Simulation summary

Formula, Symmetry, System, Functional, Remark, Energy of substitution [eV]
Hf2Pt2S3Se5, P3m1, "Zr substituting for Hf (site 2 of 2), 1 in 8", vdW-DF-C09, doubtful: it includes the strain energy of another functional's geometry, -0.1
ordered Mg0.75Hg0.25Te, P-43m, "Se substitutional on Te, 1 in 16", hybrid DFT (HSE06), -, -0.5
La2MnIr3Si4, C222, "As substituting for Si (site 3 of 3), 1 in 12", DFT (PBEsol), -, 0.0
HgMgS3Zn, C2, "Bi substitutional on Hg, 1 in 5", SevenNet-l3i5+D3(BJ) (machine-learned potential), -, 0.5
Ga4AlAs2Sb3, Cm, "Se substituting for Sb (site 3 of 3), 1 in 9", DFT (PBEsol), -, -0.1
GaInSe3, P21/m, "Mg substitutional on In, 1 in 8", HSE06+D3(BJ), doubtful: it includes the strain energy of another functional's geometry, -0.3
GeHfO8Ti2, Pmm2, "F substitutional on O (site 6 of 8), 1 in 32", SevenNet-0 (machine-learned potential), -, -0.9
BNbNi, P-62m, "Fe substitutional on Ni, 1 in 9", SevenNet-l3i5 (machine-learned potential), -, -0.1
Ba4Ta2O9, P63/m, "Sc substituting for Ta, 1 in 4", DFT (r2SCAN), -, 5.0
Na2ScSbSe4, P2/m, "Sn substituting for Sb, 1 in 4", rVV10, doubtful: it includes the strain energy of another functional's geometry, -0.1
Au7Ca3Pd2, C2/m, "Sr substitutional on Ca (20-fold site), 1 in 9", BEEF-vdW, doubtful: it includes the strain energy of another functional's geometry, -0.3
BiMnNbO5, P1, "Pb substitutional on Bi, 1 in 4", DFT (PBEsol), -, -0.5
4Hb-tantalum(IV) sulfide, -, "Na substitutional on Ta (site 2 of 2), 1 in 12", BEEF-vdW, -, 3.2
Cu2Al3, P-3m1, "Nb substituting for Al (11-fold site), 1 in 18", DFT (PBEsol), doubtful, 0.8
dicalcium aluminate (Ca2Al2O5), Fmmm, "Zn substitutional on Al (4-fold site), 1 in 8", hybrid DFT (HSE06), doubtful: it includes the strain energy of another functional's geometry, 6.5
AgNi2Sn4, R-3m, "Mn substitutional on Ni, 1 in 8", DFT (r2SCAN), -, 0.8
HfNiP2, P4/nmm, "Au substitutional on Ni, 1 in 8", DFT (PBEsol), -, 2.4
B11 TiAu, P4/nmm, "In substituting for Ti, 1 in 16", MACE-MPA-0 (machine-learned potential), -, 1.0
Hg5S3Se3Zn, P3m1, "Cl substitutional on S (site 3 of 3), 1 in 9", mBEEF, doubtful: it includes the strain energy of another functional's geometry, -0.4
ordered In0.75Ga0.25As, P-4m2, "Zn substitutional on In (site 3 of 3), 1 in 12", DFT-LDA, doubtful: it includes the strain energy of another functional's geometry, 0.5
Pt8Al2Si, P-1, "Cu substituting for Pt (10-fold site), 1 in 24", hybrid DFT (HSE06), -, 0.2
Cu5Ga7Sc, Cm, "Al substitutional on Ga (next to 4 Cu, 9 Ga and 1 Sc), 1 in 14", DFT (PBEsol), -, 0.0
MgSSe5Zn5, Cm, "Sb substitutional on Zn (site 1 of 5), 1 in 15", DFT (r2SCAN), -, 3.2
Mg2S4SeZn3, I-4m2, "P substitutional on S (next to 4 Zn), 1 in 12", r²SCAN+D3(BJ)-ATM, -, 2.8
Zr5MnSb3, P63/mcm, "Ti substituting for Zr (8-fold site), 1 in 20", DFT (PBEsol), -, 0.3
layered lithium niobite, -, "Cd substitutional on Nb, 1 in 8", r²SCAN+rVV10, -, 6.2
AlCu3Nb2, P63/mmc, "Hf substitutional on Nb, 1 in 12", BLYP, doubtful: it includes the strain energy of another functional's geometry, -0.4
Mo2S5Se3V2, Pm, "Nb substitutional on vanadium (next to 1 S and 5 Se), 1 in 4", SG4, doubtful: it includes the strain energy of another functional's geometry, -0.3
Ti3Mo3Al2, R32, "W substituting for Mo, 1 in 12", DFT (r2SCAN), -, 0.3
Al5Mo, R-3c, "Cd substitutional on Mo, 1 in 8", DFT (PBEsol), -, 3.2
MgCd2SSe2, P3m1, "Te substituting for Se (next to 3 Cd and 3 Mg), 1 in 18", DFT (PBEsol), -, 0.9
FeLiO6Si2, C2/c, "Mn substitutional on Fe, 1 in 4", hybrid DFT (HSE06), not the ground state, -0.1